formula, space group, case, theory, remark, surface energy [J m⁻²]
KSrBi₂(101) surface, "C2/m, no. 12", -, DFT-r2SCAN, -, 0.23
LiPdBi(111) surface, "F4̄3m, no. 216", -, DFT-r2SCAN, -, 0.67
Cu2Zn, P-3m1, (01-12) surface, r²SCAN+rVV10, -, 1.68
defect chalcopyrite zinc aluminum selenide(102) surface, -, -, r²SCAN+rVV10, -, 0.75
Sm₃GaC(221) surface, "Pm3̄m, no. 221", -, DFT-r2SCAN, -, 1.10
Zr₃TaN₂(010) surface, "Cmcm, no. 63", -, DFT-r2SCAN, -, 2.30
Ta₄H₃Se₂S₆(101̄2) surface, "P6̄m2, no. 187", -, DFT-r2SCAN, may be polar, 1.10
La3IrGe2, Pnma, (201) surface, DFT-r2SCAN, -, 0.93